Calculated properties

compound	symmetry	case	theory	result
monoclinic TaOBr2I	C2/m, monoclinic	-	r2SCAN+D3(BJ)	unit-cell edge length a 13.73 Å; b lattice parameter 3.837 Å; unit cell dimension c 11.84 Å; ρ_calc 5.775 g/cc; ⟨dNN⟩ 2.325 Å; β angle of the conventional unit cell 116.8 °
Sc4Ru3Rh	Fmmm	-	r2SCAN	unit-cell edge length a 6.394 Å; b lattice parameter 6.416 Å; unit cell dimension c 12.79 Å; ρ_calc 7.418 g/cc; ⟨dNN⟩ 2.766 Å; average distance from Rh to its 8 nearest neighbors 2.781 Å
orthorhombic AlWO4	Cmmm, orthorhombic	Mo_W, sublattice concentration 1/4	r2SCAN	unit-cell edge length a 6.330 Å; b lattice parameter 6.626 Å; unit cell dimension c 2.830 Å; average nearest-neighbor distance at the 6-coordinate dopant site 1.987 Å; change in average atomic volume -0.052 %
monoclinic SnZrSe4	P21/m, monoclinic	Ga_Sn, sublattice concentration 1/6	r2SCAN+D3(BJ)	unit-cell edge length a 9.011 Å; b lattice parameter 3.762 Å; unit cell dimension c 9.136 Å; average nearest-neighbor distance at the 6-coordinate dopant site 2.658 Å; change in average atomic volume -1.530 %